Simulation summary

We ran r2SCAN+rVV10 on O-deficient, Sc-doped monoclinic HfO2 (P21/c), 6.25% of cation sites holding Sc and 1.56% of O sites empty for charge neutrality (clamped to the polar phase's (001) plane at -2% biaxial strain, in its own lowest orientation, one quasi-random Hf30Sc2O63 cell) and found that its average Born effective charge of Sc is 3.89 e, its average Born effective charge of Hf is 5.12 e and its average Born effective charge of O is -2.56 e.